Calculations on AuCu3-type Pd$_{3}$La with v2-sregTM yield a calculated electronic band gap of 0.00 eV. As measured, Pd3La (Pm-3m) has a band gap of 0 eV (a metal, no gap).
With DFT-PBEsol, we obtain for HgCoF$_{2}$ (R-3m) (spins up-up-down-down) a density of states within about 0.4 eV of the Fermi energy of 0.835 states/eV per atom and a max. atomic spin moment m$_{s}$ of 2.476 Bohr magnetons.